{"compound": "a free-standing (001) film of 6 cation layers cut from polar orthorhombic (Pca21) Hf0.5Zr0.5O2", "system": "polar axis c, Hf and Zr in alternate planes, with 1 NH3 taken up on each face per 26 Å² cell, faces named by its polarization as cut", "method": "r2SCAN+rVV10", "remark": "not checked against measurements; the film left that phase as it relaxed, and what it became depends on the search", "change from the bulk in the spacing between cation layers 1 and 2 (counted from the polarization's positive face) [%]": -10.2, "change from the bulk in the spacing between cation layers 2 and 3 (counted from the polarization's positive face) [%]": 12.1, "change from the bulk in the spacing between cation layers 3 and 4 (counted from the polarization's positive face) [%]": -9.1, "change from the bulk in the spacing between cation layers 4 and 5 (counted from the polarization's positive face) [%]": 12.2, "change from the bulk in the spacing between cation layers 5 and 6 (counted from the polarization's positive face) [%]": -10.0}
{"compound": "a free-standing (011) film of 8 cation layers cut from polar orthorhombic (Pca21) ZrO2", "system": "polar axis c, at -1.5% biaxial strain, bare, faces named by its polarization as cut", "method": "r2SCAN+rVV10", "remark": "this method missed its lab check; the film left that phase as it relaxed, and what it became depends on the search", "change from the bulk in the spacing between cation layers 1 and 2 (counted from the polarization's positive face) [%]": -34.8, "change from the bulk in the spacing between cation layers 2 and 3 (counted from the polarization's positive face) [%]": 37.4, "change from the bulk in the spacing between cation layers 3 and 4 (counted from the polarization's positive face) [%]": -26.4, "change from the bulk in the spacing between cation layers 4 and 5 (counted from the polarization's positive face) [%]": 31.6, "change from the bulk in the spacing between cation layers 5 and 6 (counted from the polarization's positive face) [%]": -26.5, "change from the bulk in the spacing between cation layers 6 and 7 (counted from the polarization's positive face) [%]": 37.4}
{"compound": "unsupported (011) nanosheet comprising 8 cationic layers of m-HfO2 (P21/c)", "system": "exchange of one O for 2 F on both faces, 1 per face per 37 Å² cell", "method": "r2SCAN+rVV10", "remark": "not checked against measurements", "change from the bulk in the spacing between cation layers 1 and 2 (counted from the surface, mean of both faces) [%]": -7.3, "change from the bulk in the spacing between cation layers 2 and 3 (counted from the surface, mean of both faces) [%]": 2.7, "change from the bulk in the spacing between cation layers 3 and 4 (counted from the surface, mean of both faces) [%]": -1.2, "change from the bulk in the spacing between cation layers 4 and 5 (counted from the surface, mean of both faces) [%]": 0.8}